Computed values

When MgCdSn2P4 in I-4 (bands: hse06, direction: fastest, kelvin: 300, field: 100, length: 50) is calculated with ensemble Monte Carlo (on r2SCAN's valleys corrected by HSE06), the maximum drift velocity of electrons is 1.88 10⁷ cm/s, the field at which electrons reach 90% of their maximum velocity is 12 kV/cm, the field at the electrons' peak velocity is 18 kV/cm, the fall of the electrons' velocity between the field of its maximum and twice that field is 28 %, the drift velocity of electrons at 100 kV/cm is 0.76 10⁷ cm/s and the mean energy of electrons at 100 kV/cm is 0.525 eV.